First-principles data

Formula & Symmetry & Functional & Result \\
\hline
orthorhombic Tl$_2$AgCuS$_2$ & Ibam & r2SCAN+rVV10 shifted to the HSE06 gap & long-wavelength refractive index 3.42; ε$_∞$ 11.7; refractive index at 589 nm 3.83; long-wavelength Δn 0.326; Δn(589 nm) 0.357; direct absorption edge (α = 1 μm⁻¹) 1.28 eV \\
orthorhombic Fr$_2$AuAs & Cmcm & r2SCAN+rVV10 shifted to the HSE06 gap & long-wavelength refractive index 2.74; ε$_∞$ 7.50; refractive index at 589 nm 3.24; long-wavelength Δn 0.405; Δn(589 nm) 0.835; direct absorption edge (α = 1 μm⁻¹) 1.58 eV \\
rhombohedral Rb$_4$NpPu$_3$S$_8$ & R-3m & r2SCAN+rVV10 shifted to the HSE06 gap & long-wavelength refractive index 2.34; ε$_∞$ 5.47; refractive index at 589 nm 2.31; long-wavelength Δn 0.333; Δn(589 nm) 0.176; direct absorption edge (α = 1 μm⁻¹) 1.73 eV \\
rhombohedral Na$_3$CePu$_3$S$_8$ & R-3m & r2SCAN+rVV10 shifted to the HSE06 gap & long-wavelength refractive index 2.54; ε$_∞$ 6.46; refractive index at 589 nm 2.83; long-wavelength Δn 0.545; Δn(589 nm) 0.814; direct absorption edge (α = 1 μm⁻¹) 1.38 eV \\
C3H10NBr & P21/m & r2SCAN+rVV10 shifted to the HSE06 gap & long-wavelength refractive index 1.64; ε$_∞$ 2.70; refractive index at 589 nm 1.66; long-wavelength Δn 0.038; Δn(589 nm) 0.041; Abbe number (ν$_d$) 46 \\
orthorhombic Pb$_3$VCl$_8$ & C222 & r2SCAN+U+rVV10 shifted to the HSE06 gap & long-wavelength refractive index 1.96; ε$_∞$ 3.83; refractive index at 589 nm 2.04; long-wavelength Δn 0.077; Δn(589 nm) 0.110; direct absorption edge (α = 1 μm⁻¹) 2.80 eV \\
Ca2LaPaO6 & R3 & r2SCAN shifted to the HSE06 gap & long-wavelength refractive index 1.90; ε$_∞$ 3.61; refractive index at 589 nm 1.93; long-wavelength Δn 0.017; Δn(589 nm) 0.017; Abbe number (ν$_d$) 42 \\
monoclinic Na$_2$MgHf$_2$S$_6$ & C2/m & r2SCAN shifted to the HSE06 gap & long-wavelength refractive index 2.37; ε$_∞$ 5.61; refractive index at 589 nm 2.53; long-wavelength Δn 0.204; Δn(589 nm) 0.276; Abbe number (ν$_d$) 11 \\
rhombohedral K$_3$Ag$_3$Bi$_2$ & R-3m & r2SCAN+rVV10 shifted to the HSE06 gap & long-wavelength refractive index 3.17; ε$_∞$ 10.0; refractive index at 589 nm 4.90; long-wavelength Δn 0.228; Δn(589 nm) 1.825; direct absorption edge (α = 1 μm⁻¹) 1.50 eV \\
cubic LaRhF$_6$ & Fm-3m & r2SCAN shifted to the HSE06 gap & long-wavelength refractive index 1.49; ε$_∞$ 2.23; refractive index at 589 nm 1.51; Abbe number (ν$_d$) 52; direct absorption edge (α = 1 μm⁻¹) 6.50 eV; calculated absorption threshold measured from the band-gap energy 2.12 eV \\
monoclinic Ba$_2$CoN$_2$ & C2/m & r2SCAN shifted to the HSE06 gap & long-wavelength refractive index 2.97; ε$_∞$ 8.85; refractive index at 589 nm 2.76; long-wavelength Δn 0.704; Δn(589 nm) 0.776; direct absorption edge (α = 1 μm⁻¹) 1.52 eV \\
YInSe3 & P21/m & r2SCAN+rVV10 shifted to the HSE06 gap & long-wavelength refractive index 2.50; ε$_∞$ 6.24; refractive index at 589 nm 2.74; long-wavelength Δn 0.143; Δn(589 nm) 0.289; direct absorption edge (α = 1 μm⁻¹) 2.28 eV \\
monoclinic Ba$_2$CoRuO$_6$ & C2/m & r2SCAN+U shifted to the HSE06 gap & long-wavelength refractive index 2.46; ε$_∞$ 6.04; refractive index at 589 nm 2.79; long-wavelength Δn 0.341; Δn(589 nm) 0.794; direct absorption edge (α = 1 μm⁻¹) 2.42 eV \\
monoclinic KSb(SO$_4$)$_2$ & P2$_1$/c & r2SCAN shifted to the HSE06 gap & long-wavelength refractive index 1.69; ε$_∞$ 2.86; refractive index at 589 nm 1.71; long-wavelength Δn 0.063; Δn(589 nm) 0.068; Abbe number (ν$_d$) 49 \\
PbCe2Cl2 & P-3m1 & r2SCAN+rVV10 shifted to the HSE06 gap & long-wavelength refractive index 3.54; ε$_∞$ 12.5; refractive index at 589 nm 2.56; long-wavelength Δn 0.374; Δn(589 nm) 1.286; direct absorption edge (α = 1 μm⁻¹) 0.90 eV \\
monoclinic Tl$_3$NdEr$_2$S$_6$ & C2/m & r2SCAN+rVV10 shifted to the HSE06 gap & long-wavelength refractive index 2.59; ε$_∞$ 6.73; refractive index at 589 nm 2.78; long-wavelength Δn 0.069; Δn(589 nm) 0.087; direct absorption edge (α = 1 μm⁻¹) 3.13 eV \\
tetragonal Ba$_3$Tm$_2$O$_5$F$_2$ & I4/mmm & r2SCAN shifted to the HSE06 gap & long-wavelength refractive index 1.82; ε$_∞$ 3.33; refractive index at 589 nm 1.85; long-wavelength Δn 0.011; Δn(589 nm) 0.012; Abbe number (ν$_d$) 43 \\
orthorhombic barium plutonate & - & r2SCAN shifted to the HSE06 gap & long-wavelength refractive index 2.13; ε$_∞$ 4.56; refractive index at 589 nm 2.24; long-wavelength Δn 0.035; Δn(589 nm) 0.054; direct absorption edge (α = 1 μm⁻¹) 2.85 eV \\
La3PrZr4O14 & R-3m & r2SCAN shifted to the HSE06 gap & long-wavelength refractive index 2.03; ε$_∞$ 4.12; refractive index at 589 nm 2.07; long-wavelength Δn 0.000; Δn(589 nm) 0.000; Abbe number (ν$_d$) 40 \\
tetragonal Rb$_2$TcClF$_5$ & I4mm & r2SCAN shifted to the HSE06 gap & long-wavelength refractive index 1.57; ε$_∞$ 2.45; refractive index at 589 nm 1.58; long-wavelength Δn 0.069; Δn(589 nm) 0.077; Abbe number (ν$_d$) 48 \\
monoclinic RbNa$_3$WO$_5$ & C2/m & r2SCAN shifted to the HSE06 gap & long-wavelength refractive index 1.75; ε$_∞$ 3.08; refractive index at 589 nm 1.79; long-wavelength Δn 0.101; Δn(589 nm) 0.118; Abbe number (ν$_d$) 32 \\
orthorhombic Mn$_2$O(PO$_4$)$_2$ & Pnma & r2SCAN+U shifted to the HSE06 gap & long-wavelength refractive index 2.08; ε$_∞$ 4.34; refractive index at 589 nm 2.28; long-wavelength Δn 0.141; Δn(589 nm) 0.238; direct absorption edge (α = 1 μm⁻¹) 2.19 eV \\
triclinic Li$_4$CrW$_3$O$_{12}$ & P1 & r2SCAN+U shifted to the HSE06 gap & long-wavelength refractive index 2.50; ε$_∞$ 6.23; refractive index at 589 nm 2.28; long-wavelength Δn 0.237; Δn(589 nm) 0.461; direct absorption edge (α = 1 μm⁻¹) 1.40 eV \\
orthorhombic CsGdBeS$_3$ & Cmcm & r2SCAN+rVV10 shifted to the HSE06 gap & long-wavelength refractive index 2.14; ε$_∞$ 4.57; refractive index at 589 nm 2.22; long-wavelength Δn 0.098; Δn(589 nm) 0.120; Abbe number (ν$_d$) 18 \\